compound	symmetry	functional	result
GeCPH6Cl3	P1	r2SCAN+rVV10	hole mass (at 2° from the normal to the ac plane) 0.59 m_e; hole mass (at 16° from a) 1.1 m_e; hole mass (at 18° from the normal to the ab plane) 2.0 m_e
Ca2 N3 V1	Cmc2$_{1}$	r2SCAN	hole mass (along c) 1.6 m_e; hole mass (along b) 3.3 m_e; hole mass (along a) 6.9 m_e
Br3 F3 N3 P3	Cmc2$_{1}$	r2SCAN+rVV10	hole mass (along c) 3.1 m_e; hole mass (along b) 16 m_e; hole mass (along a) 33 m_e
C14H14O4	P-1	r2SCAN+rVV10	hole mass (at 2° from a) 2.9 m_e; hole mass (at 3° from the normal to the ab plane) 6.2 m_e
C$_{4}$H$_{14}$N$_{2}$O$_{11}$S$_{2}$U	C2/c	r2SCAN+rVV10	hole mass (along c) 5.7 m_e; hole mass (along b) 20 m_e
C$_{12}$H$_{20}$OS$_{4}$	P$\bar{1}$	r2SCAN+rVV10	hole mass (at 5° from [01−1]) 5.3 m_e; hole mass (at 18° from the normal to the bc plane) 25 m_e
SrCaTe2	P4/mmm	r2SCAN+rVV10	hole mass (in the ab plane) 0.62 m_e; hole mass (along c) 0.63 m_e
Tl2Pb2Ge2O7	P-3m1	r2SCAN	hole mass (in the ab plane) 1.7 m_e; hole mass (along c) 3.4 m_e
CeBr2Cl2	P2/c	r2SCAN+rVV10	hole mass (along [101]) 2.5 m_e; hole mass (along b) 4.5 m_e; hole mass (along [10−1]) 16 m_e
Co4 La1 O12 Sr3	Pm	r2SCAN+U	hole mass (along a) 3.0 m_e; hole mass (along b) 4.3 m_e
C$_{18}$H$_{36}$B$_{20}$Cu$_{2}$	P$\bar{1}$	r2SCAN+rVV10	hole mass (at 3° from [111]) 5.5 m_e; hole mass (at 18° from [1−10]) 46 m_e
Li1 O4 Rb1 Te1	I$\bar{4}$	r2SCAN	hole mass (in the ab plane) 9.6 m_e; hole mass (along c) 18 m_e
MnNb4O12	P1	r2SCAN+U	hole mass (at 4° from a) 3.1 m_e; hole mass (at 7° from b) 7.7 m_e; hole mass (at 6° from the normal to the ab plane) 26 m_e
C$_{8}$H$_{6}$Br$_{2}$O$_{2}$	P2$_{1}$/c	r2SCAN+rVV10	hole mass (at 8° from the normal to the ab plane) 2.5 m_e; hole mass (at 8° from a) 9.3 m_e; hole mass (along b) 26 m_e
Ag1 Cl3 Cs1 Tl1	P2$_{1}$/m	r2SCAN+rVV10	hole mass (at 2° from [101]) 2.2 m_e; hole mass (along b) 6.4 m_e; hole mass (along [10−1]) 27 m_e
RbFeInF6	C2	r2SCAN+U	hole mass (along a) 50 m_e
indium β-alumina (InAl$_{11}$O$_{17}$)	-	r2SCAN	hole mass (in the ab plane) 3.1 m_e
K2 Pu1 S4 Sb1	P2/m	r2SCAN+rVV10	hole mass (along b) 1.8 m_e; hole mass (at 2° from a) 38 m_e
Ge3 Si1 Te4	Pmn2$_{1}$	r2SCAN+rVV10	hole mass (along a) 0.042 m_e; hole mass (along b) 0.052 m_e; hole mass (along c) 0.81 m_e
B2 Na2 O5 Zn1	C2/c	r2SCAN	hole mass (along b) 1.7 m_e; hole mass (at 24° from a) 7.1 m_e; hole mass (at 3° from [101]) 14 m_e
C$_{2}$H$_{3}$O$_{3}$PPb	R$\bar{3}$	r2SCAN+rVV10	hole mass (in the ab plane) 5.3 m_e; hole mass (along c) 1.9 m_e
Mg2 Na2 O3	P2$_{1}$/c	r2SCAN	hole mass (at 7° from a) 1.9 m_e; hole mass (along b) 5.5 m_e; hole mass (at 7° from the normal to the ab plane) 11 m_e